DFT results

Crystal  Symmetry  Case  Theory  Remark  Highest zone-center phonon frequency [cm⁻¹]
FNSiSnSr6  F-43m  -  SevenNet-0+D3(BJ) (machine-learned potential)  without LO-TO splitting  360
CNbZr2  Cmcm  (010) plane strained biaxially by +1%  HSE06 hybrid DFT  without LO-TO splitting  502
Pt2S2SeTe  Pm  -  rVV10  without LO-TO splitting  277
Hf2NSc  P63/mmc  uniaxial [11-20] strain of -1.2%  PET-OMAD-S (machine-learned potential)  without LO-TO splitting  511
Cd3HgO4  Pmmm  uniaxial [010] strain of +3%  DFT (PBEsol)  without LO-TO splitting  399
Ti6O  P-31m  +3.6% uniaxial strain along [0001], other dimensions held  GFN1-xTB (tight binding)  without LO-TO splitting  295
Au2Pt3  R-3m  sheared by +1.5% between the [11-20] and [0001] axes  DFT (PBEsol)  without LO-TO splitting  175
Ta2Cu2In  I4/mmm  -  DFT (PBEsol)  without LO-TO splitting  176
L12 Pd3Pt  Pm-3m  under biaxial strain of -3% in the (001) plane, other dimensions fixed  PET-OMat-S (machine-learned potential)  without LO-TO splitting  243
FeInRh2  Fm-3m  -  DFT (PBEsol)  without LO-TO splitting  212
Ta2Co3Cu  R-3m  +6.75% shear strain between [0001] and [1-100]  DFT (PBEsol)  without LO-TO splitting  415
Au2O3 (gold(III) oxide)  Fdd2  -  PET-OMAD-S (machine-learned potential)  without LO-TO splitting  602